First-principles data

Calculations on the dilute limit of Zr doping in CsCl-type YRh with DFT (r2SCAN) yield an E_sol(Zr) of -1.08 eV, a ΔH_sol(Zr) at saturation of 0.09 eV, a ΔV_rel(Zr) of -4.3 Å^3 and a binding energy between a vacancy and a solute Zr atom of -0.08 eV.
With DFT (r2SCAN), we obtain for the dilute limit of Zr doping in AlB2-type TiB2 an E_sol(Zr) of -2.62 eV, a ΔH_sol(Zr) at saturation of 0.57 eV and a ΔV_rel(Zr) of 5.8 Å^3.
Calculations on a dilute Zr solute in VB3 in C2/m with DFT (r2SCAN) yield an E_sol(Zr) of -0.12 eV, a ΔH_sol(Zr) at saturation of 3.07 eV and a ΔV_rel(Zr) of 9.4 Å^3.
Calculations on a dilute Zr solute in Fe3Co in P4/mmm with DFT (r2SCAN) yield an E_sol(Zr) of 0.88 eV, a ΔH_sol(Zr) at saturation of 1.45 eV and a ΔV_rel(Zr) of 9.6 Å^3.